{"formula": "SbAsTe3", "sg": "C2/m", "case": "at 300 K", "xc": "r²SCAN+rVV10", "cubic anharmonic force as a percentage of the harmonic force at classical thermal displacements": 21, "percentage of the inverse lifetime of heat-carrying phonons due to four-phonon collisions": 9, "percentage contribution of tunneling to thermal conductivity": 12}
{"formula": "Ta4Na2O11", "sg": "R-3c", "case": "at T = 300 K", "xc": "DFT-r2SCAN", "cubic anharmonic force as a percentage of the harmonic force at classical thermal displacements": 13, "percentage of the inverse lifetime of heat-carrying phonons due to four-phonon collisions": 24, "percentage contribution of tunneling to thermal conductivity": 39}
{"formula": "Ca2BeSi2O7", "sg": "P-421m", "case": "at 600 K", "xc": "DFT-r2SCAN", "cubic anharmonic force as a percentage of the harmonic force at classical thermal displacements": 19, "percentage of the inverse lifetime of heat-carrying phonons due to four-phonon collisions": 26, "percentage contribution of tunneling to thermal conductivity": 41}
{"formula": "Pt3Rb2S4", "sg": "Fmmm", "case": "at T = 300 K", "xc": "r²SCAN+rVV10", "cubic anharmonic force as a percentage of the harmonic force at classical thermal displacements": 20, "percentage of the inverse lifetime of heat-carrying phonons due to four-phonon collisions": 17, "percentage contribution of tunneling to thermal conductivity": 4}
{"formula": "TaLa3O7", "sg": "P-1", "case": "at T = 300 K", "xc": "DFT-r2SCAN", "cubic anharmonic force as a percentage of the harmonic force at classical thermal displacements": 15, "percentage of the inverse lifetime of heat-carrying phonons due to four-phonon collisions": 6, "percentage contribution of tunneling to thermal conductivity": 15}
{"formula": "Ga2CaBa2P4", "sg": "C2/m", "case": "at T = 300 K", "xc": "r²SCAN+rVV10", "cubic anharmonic force as a percentage of the harmonic force at classical thermal displacements": 20, "percentage of the inverse lifetime of heat-carrying phonons due to four-phonon collisions": 6, "percentage contribution of tunneling to thermal conductivity": 4}
{"formula": "IrBa2O5", "sg": "Pnma", "case": "at T = 300 K", "xc": "DFT-r2SCAN", "cubic anharmonic force as a percentage of the harmonic force at classical thermal displacements": 18, "percentage of the inverse lifetime of heat-carrying phonons due to four-phonon collisions": 11, "percentage contribution of tunneling to thermal conductivity": 19}
{"formula": "sodium yttrium sulfide", "sg": "R-3m", "case": "at T = 600 K", "xc": "DFT-r2SCAN", "cubic anharmonic force as a percentage of the harmonic force at classical thermal displacements": 28, "percentage of the inverse lifetime of heat-carrying phonons due to four-phonon collisions": 19, "percentage contribution of tunneling to thermal conductivity": 7}
{"formula": "Ti7TaN8", "sg": "Fm-3m", "case": "at 600 K", "xc": "DFT-r2SCAN", "cubic anharmonic force as a percentage of the harmonic force at classical thermal displacements": 20, "percentage of the inverse lifetime of heat-carrying phonons due to four-phonon collisions": 30}
{"formula": "magnesium pyroborate", "sg": "P-1", "case": "at T = 600 K", "xc": "DFT-r2SCAN", "cubic anharmonic force as a percentage of the harmonic force at classical thermal displacements": 19, "percentage of the inverse lifetime of heat-carrying phonons due to four-phonon collisions": 15, "percentage contribution of tunneling to thermal conductivity": 16}
{"formula": "Mg2Si5N8", "sg": "Cc", "case": "at T = 600 K", "xc": "DFT-r2SCAN", "cubic anharmonic force as a percentage of the harmonic force at classical thermal displacements": 16, "percentage of the inverse lifetime of heat-carrying phonons due to four-phonon collisions": 14, "percentage contribution of tunneling to thermal conductivity": 26}
{"formula": "EuIr4In2Ge4", "sg": "I-42m", "case": "at 600 K", "xc": "DFT-r2SCAN", "cubic anharmonic force as a percentage of the harmonic force at classical thermal displacements": 23, "percentage of the inverse lifetime of heat-carrying phonons due to four-phonon collisions": 9, "percentage contribution of tunneling to thermal conductivity": 12}